Calculated properties

1. bismuth aluminum oxide (BiAl3O6) (No. 146): HSE06@PBE calculated minimum vertical band gap 4.064 eV
2. zinc-blende aluminium phosphide (No. 216), (110)-plane biaxial strain: -0.8%: DFT-PBE hole conductivity effective mass (directional harmonic mean) 0.351 m0, strain energy per atom 1.488 meV per atom, avg. in-plane stress (+ = tension) -1.397 GPa
3. AlNb3 intermetallic (No. 225), fixed AlW3 cell: DFT-PBEsol calculated energy gap 0.0 eV; vs experimental value: unstrained AlNb3 (Pm-3n): band gap = 0 eV (a metal, no gap)
4. IrCo4Ni2 (Cm): DFT (LDA) net magnetization 0.9 μ_B/atom
5. HfMoN2 (P-6m2), +2% biaxial strain in the (0001) plane: DFT-PBEsol density of states within about 0.2 eV of the Fermi energy 0.630 states/eV per atom, strain energy per atom 13.28 meV per atom, avg. in-plane stress (+ = tension) 9.876 GPa
6. barium zirconium hafnium oxide (Ba3ZrHf2O9) (No. 123): LAK calculated energy gap 4.0 eV
7. nickel cobalt boride (NiCoB2) (No. 11), -1% uniaxial strain parallel to [100]: PET-OMAD-S (machine-learned potential) strain energy per atom 0.858 meV per atom, uniaxial stress (tension positive) -3.620 GPa
8. indium gallium oxide (InGaO3) (No. 155), (10-10)-plane biaxial strain: -1.5%: DFT-PBE (remark: without LO-TO splitting) highest-frequency Γ mode without LO–TO splitting 617 cm-1